Calculated properties

When HfNi4Ga (F-43m) is calculated with r2SCAN, the DOS at the Fermi level is 0.62 per eV per atom.
We ran r²SCAN+rVV10 on AuBa2As3 (Fmmm) and found that its DOS at the Fermi level is 0.32 per eV per atom.
When Ga6Zn12Au (R-3) is calculated with r2SCAN, the DOS at the Fermi level is 0.29 per eV per atom.
When Zn4Au3Ag (R-3m) is calculated with r2SCAN, the DOS at the Fermi level is 0.24 per eV per atom.
We ran r2SCAN on Cu3Ni2 (R-3m) and found that its DOS at the Fermi level is 0.53 per eV per atom.
When SnGaBa (P-6m2) is calculated with r2SCAN, the DOS at the Fermi level is 0.44 per eV per atom.
We ran r2SCAN on MgVZn6 (P4/mmm) and found that its DOS at the Fermi level is 0.29 per eV per atom.
When LaFe4Ge6 (I-42m) is calculated with r2SCAN, the DOS at the Fermi level is 0.11 per eV per atom.
When Sn3InTl3S8 (R-3m) is calculated with r²SCAN+rVV10, the DOS at the Fermi level is 0.52 per eV per atom.
We ran r2SCAN on Pd4Ca3Ba2 (P2_1/c) and found that its DOS at the Fermi level is 0.40 per eV per atom.
We ran r2SCAN on RuMnCaAs2 (I-4m2) and found that its DOS at the Fermi level is 0.47 per eV per atom.
We ran r2SCAN on AlMoB MAB phase (Cmcm) and found that its DOS at the Fermi level is 0.22 per eV per atom.
When Ga3Ni4Y2Ge (P-4m2) is calculated with r2SCAN, the DOS at the Fermi level is 0.51 per eV per atom.
We ran r2SCAN on Ca2B5 (C2/c) and found that its DOS at the Fermi level is 0.29 per eV per atom.
We ran r2SCAN on Fe2HoSi2 (I4/mmm) and found that its DOS at the Fermi level is 0.28 per eV per atom.
When Al3Fe6Mn (P2_1/m) is calculated with r2SCAN, the DOS at the Fermi level is 0.49 per eV per atom.
When Zn4Ga7Al (P-3m1) is calculated with r2SCAN, the DOS at the Fermi level is 0.31 per eV per atom.
We ran r2SCAN on BiAlMg6 (Amm2) and found that its DOS at the Fermi level is 0.33 per eV per atom.
When AlNiPd2 (Fm-3m) is calculated with r2SCAN, the DOS at the Fermi level is 0.58 per eV per atom.
We ran r2SCAN on Al3Ta4Sc2C3 (C2/c) and found that its DOS at the Fermi level is 0.56 per eV per atom.
When SrPdCuSi2 (I-4m2) is calculated with r2SCAN, the DOS at the Fermi level is 0.42 per eV per atom.
When AlNiTe (R3m) is calculated with r²SCAN+rVV10, the DOS at the Fermi level is 0.21 per eV per atom.
We ran r2SCAN on Co2EuAs2 (I4/mmm) and found that its DOS at the Fermi level is 0.52 per eV per atom.
We ran r2SCAN on DyGa3 (Pm-3m) and found that its DOS at the Fermi level is 0.42 per eV per atom.